First-principles data

crystal, symmetry, system, method, remark, result, experimental value
IrMnHfGe, "F4̄3m, No. 216", constrained to the TiMnIrGe lattice, MACE-MPA-0+D3(BJ) (machine-learned potential), -, longitudinal acoustic velocity (polycrystalline average) 5.280 km/s; vt (polycrystal) 2.651 km/s; Debye temperature ΘD from the average sound velocity 372.3 K, -
anti-CdI2-type Ti₂O, -, +4.5% shear deformation between [0001] and [11̄00], DFT-PBEsol, -, average DOS within approximately ±0.2 eV of the Fermi level 0.376 states/eV per atom; ⟨vF⟩ 3.628 10⁵ m/s; strain-induced change in total energy 7.903 meV per atom; σ_shear 4.484 GPa, -
WSi₂, "Pnma, No. 62", -1.6% biaxial strain parallel to (001), DFT-HSE06, -, calculated band gap 0.00 eV, "WSi2 (hexagonal, P6222): band gap 0.4 eV (film, from temperature dependence of resistivity, resistivity versus temperature)"
Ta₃Mg₂O₈, "C2/m, No. 12", -, DFT-r2SCAN, -, formation energy from the elements -2.81 eV per atom, -
AlCrF₆, "P4/mmm, No. 123", "ordered, space group P4/mmm, 67% unlike pairs", SevenNet-0 (machine-learned potential), -, energy relative to the Fm3̄m ordering 7.216 meV per atom, -
Co5Fe, Cmmm, on the lattice of Cu5Fe, DFT-HSE06, doubtful: the cell isn't fully relaxed, average DOS within approximately ±0.2 eV of the Fermi level 0.357 states/eV per atom; spin polarization around the Fermi energy -35.58 %; maximum site-projected spin moment 3.493 μ_B, -
NbSr₂N₃, "C2/c, No. 15", -1% biaxial strain parallel to (001), DFT-HSE06, -, distance from Sr to its farthest first-shell neighbor 2.861 Å; out-of-plane strain ε⊥ for the (001) orientation 0.671 %, -
WGe₄C₅, "R3m, No. 160", -, PET-OMAD-S (machine-learned potential), -, atomic volume 12.1 Å^3/atom, -